Calculated properties

We ran PBEsol on HSE06 geometries on Hf on Al's site next to N on O's site in theta-Al2O3 in C2/m (charge -1, spin 1/2, on the Al site with 6 O at a mean 1.93 Å and the O site with 4 Al at a mean 1.93 Å, about Cs symmetry, nucleus: Al with 6 O at 1.83 to 2.02 Å, 4.44 Å from the atom with the most spin) (remark: the isotropic part lacks core polarization) and found that its ²⁷Al isotropic hyperfine coupling constant is 53.3 MHz and its b(²⁷Al) = (A∥ − A_iso)/2 is 1.60 MHz. When Sc on Al's site next to a vacancy of Al in wurtzite AlN in P63mc (charge -1, spin 1, about Cs symmetry, nucleus: Al with 4 N at 1.87 to 1.90 Å, 1.87 Å from the atom with the most spin, mean of 2 alike) is calculated with r2SCAN on HSE06 geometries (remark: the isotropic part lacks core polarization), the ²⁷Al isotropic hyperfine coupling constant is -14.2 MHz and the b(²⁷Al) = (A∥ − A_iso)/2 is 0.46 MHz.